Calculated properties

CH3CCHC(CH2)O* → CH2CCHC(CH2)O* + H* on the Ni/Si-terminated NiSi(010) surface (lattice parameters b < a < c) was studied in r2SCAN+rVV10//rev-vdW-DF2 (remark: not checked against measurements), where its reaction energy (each species adsorbed separately) equals -0.01 eV.

Within TASK on r2SCAN geometries, Zn-doped AlP (F-43m, 3.8×10²⁰ cm⁻³, 1.56% of Al sites substituted) (periodic dopants in charge state q = 0, undoped lattice parameters from r2SCAN, w/o SOC) (remark: not checked against measurements) is found to have a Fermi level below the valence band edge (undoped host with as many holes in rigid bands) of 0.082 eV and a density of states at the Fermi level (undoped host with as many holes in rigid bands) of 6.8e+21 per eV per cm³.

Within HSE06 on r2SCAN geometries, an H atom (neighbours Zn at 1.67 Å (which has 2 O), In at 1.91 Å (5 O); nearest O at 2.51 and 2.54 Å) at an O vacancy with one H 2.0 Å away (charge -1; as H on metal; the missing O was bonded to 3 In and 1 Zn; the metals nearest to the vacant site are Zn at 1.5 Å, In at 2.0 Å, In at 2.3 Å, In at 2.8 Å and In at 3.0 Å) in indium zinc oxide (amorphous, 1 In per 1 Zn) (remark: such values missed their lab check, which had only other elements; a learned potential made the glass; it may ionize in a larger cell; metals trap two of the electrons, and in HSE06 such forms are almost never as stable as charge +1; the sign means little, as η is near 1) is found to have a quadrupole coupling C_Q of ²H of 0.043 MHz and a field-gradient asymmetry η of 0.99.

A surface Ge atom (bonded to 3 Ge, and to O of the adsorbate; 0.6 Å below the adsorbate-free surface's top heavy atom) beside intact adsorbed SiMe3(OMe) on clean Ge(100)-p(2×2) with buckled dimers (adsorption density 0.78 nm⁻²) was studied in HSE06 ΔSCF on r2SCAN+rVV10 geometries (remark: its lab check passed, but had no case like this; a 3p hole stands in for the 3d one), where its core-level Ge 3d5/2 binding energy (from the vacuum level of the adsorbate-free surface, calibrated to one measured line) equals 34.40 eV and its core-level Ge 3d5/2 binding-energy shift (relative to the substrate's own line) equals 0.58 eV.

Within r2SCAN+rVV10, the etch step (*O)SiF3 + Cl2(g) → *OCl + SiClF3(g) (Cl2 breaking the last Si-O back bond; once the site has reacted with 2 HF) on F-covered amorphous SiO2 (4.1 F atoms/nm²) (Si site, starting bonds (Å): F 1.56, F 1.57, F 1.57, O 1.60, cell 1.45 nm²) (remark: one patch of a glass that a learned potential made; one site of one small amorphous model; the surface is metastable, as it has a lower form) is found to have a Bader charge of the reacting O atom at the transition state of -1.24 e and a Bader charge of the reacting Si atom at the transition state of 3.32 e.

An unsupported 4.71-nm-thick nanosheet with (010) faces, made of Si2 Zr1 (Cmcm, orthorhombic) (31 atomic layers thick, terminated on each side by Si 2.14 Å above the next Zr plane before relaxation, current in the [001] direction at 300 K) was studied in PBEsol on rescaled r2SCAN geometries (remark: not checked against measurements), where its ballistic conductance per width equals 22.8 G₀/nm, its ballistic conductance per cross-sectional area equals 0.379 ×10¹⁵ S/m², its ratio to the bulk's ballistic conductance per area equals 1.00 and its ratio to the bulk's conductivity (at the same constant relaxation time) equals 0.873.

Within r²SCAN, Te-doped GaP (F-43m, 7.7×10²⁰ cm⁻³, 3.12% of P sites substituted) (periodic dopants in charge state q = 0, undoped lattice parameters from r2SCAN, w/o SOC) (remark: the same calculation in HSE06 missed its lab check) is found to have an optical effective mass (undoped host with as many electrons in rigid bands) of 0.420 m_e and a unscreened plasma energy (undoped host with as many electrons in rigid bands) of 1.59 eV.

gaseous SnCl3(OSiH3) (name: trichloro(siloxo)tin) was studied in binary-encounter-Bethe (BEB) theory on Hartree-Fock orbitals with an ωB97M-V threshold (remark: this method missed its lab check), where its peak total electron-impact ionization cross section equals 16.6 Å².

Within r2SCAN+rVV10, an O atom (in CO; bonded to C) of the adsorbed product of the step Ni(CO)4 → Ni(CO)3* + CO* on adsorbate-free Cu(111) (adsorption density 1.14 nm⁻²) (remark: the product may have lower forms) is found to have a bond length O-C of 1.16 Å and a height above the adsorbate-free surface's top heavy atom of 2.6 Å.

Within r2SCAN+rVV10, a shorted capacitor of tetragonal (P4mm) PbZr0.5Ti0.5O3 (001) between Ni-ended NiAl(001) electrodes (17 cation planes thick, ending in PbO, ordered alloy, CsCl-type NiAl strained to fit the film, abrupt single-domain model, planes counted from the interface that the polarization points away from) (remark: not checked against measurements) is found to have a mean cation Bader charge in cation plane 1 of 1.34 e, a mean cation Bader charge in cation plane 2 of 2.46 e, a mean cation Bader charge in cation plane 3 of 1.40 e, a mean cation Bader charge in cation plane 4 of 2.46 e, a mean cation Bader charge in cation plane 5 of 1.40 e and a mean cation Bader charge in cation plane 6 of 2.46 e.

Within r2SCAN with HSE06 band edges, interstitial P in ScAl7N8 (Cm) (an ordered alloy) (remark: a lower state may be missing; the guest may have taken a host atom's site; a further charge may be stable) is found to have a highest stable charge of 5 e.

Within r2SCAN+rVV10, a T-phase (P42/nmc) Hf0.5Zr0.5O2 (001) film with 2 layers of metal ions and vacuum on both sides (indices defined for lattice constants 3.6, 3.6, 5.2 Å, hafnium and zirconium occupying alternate planes, double-sided adsorption with 2 H2O per side in a 26 Å² cell) (remark: not checked against measurements; it may have no barrier to the lower form; sensitive to the arrangement of H; only metastable) is found to have a mean cation Bader charge in cation layer 1 (counted from the face with the higher vacuum level) of 2.70 e and a mean cation Bader charge in cation layer 2 (counted from the face with the higher vacuum level) of 2.67 e.

Within HSE06 on r2SCAN geometries, a Zn atom (bonded to 4 O at 1.93 to 2.02 Å) in amorphous In-Ga-Zn-O (In:Ga:Zn = 1:1:4) (non-defective cell, melt-quench realization 6) (remark: such values missed their lab check; a learned potential made the glass) is found to have a quadrupole coupling C_Q of ⁶⁷Zn of 12.1 MHz.

Within HSE06, In-site Sn neighboring a missing Ga atom (SnIn–VGa) in CuAu-I ordered In0.5Ga0.5As (atomically ordered alloy, global-minimum geometry for each charge state q) (remark: not checked against measurements) is found to have a change in formation energy at a hydrostatic volume change of -1.5% (charge -2, Fermi level at the valence band top) of -100 meV, a change in formation energy at a hydrostatic volume change of +1.5% (charge -2, Fermi level at the valence band top) of 81 meV, a change in formation energy at -2% biaxial strain in the (001) plane (charge -2, Fermi level at the valence band top) of -249 meV, a change in formation energy at +2% biaxial strain in the (001) plane (charge -2, Fermi level at the valence band top) of 71 meV, a change in formation energy at -1% strain under uniaxial stress along [100] of the tetragonal cell in the most favourable orientation (charge -2, Fermi level at the valence band top) of -132 meV and a change in formation energy at +1% strain under uniaxial stress along [100] of the tetragonal cell in the most favourable orientation (charge -2, Fermi level at the valence band top) of -31 meV.

O interstitial near the amorphous SiO2/amorphous InGaZnO4 interface (host a-InGaZnO4, depth from interface 1: 3.7 Å, bonded neighbors: 1 O at q = +2, 2 Ga and 1 In at q = -2) was studied in r²SCAN (remark: one site in one model; a metastable level in HSE06; the glass itself may hold the carrier; the defect moves or rebonds away from this site; its depth differs with its charge; the same calculation in HSE06 missed its lab check), where its transition level above valence band of amorphous InGaZnO4 (0/-1) equals 1.19 eV.

Ga-site Rh (RhGa) in wurtzite GaN (charge state +2) was studied in r²SCAN, where its Bader charge of N (mean over 3 atoms 1.9 Å from the defect's centre) equals -1.29 e, its Bader charge of N (one atom 2.0 Å from the defect's centre) equals -1.31 e, its Bader charge of N (one atom 3.2 Å from the defect's centre) equals -1.61 e and its Bader charge of Ga (mean over 10 atoms 3.2 Å from the defect's centre) equals 1.61 e.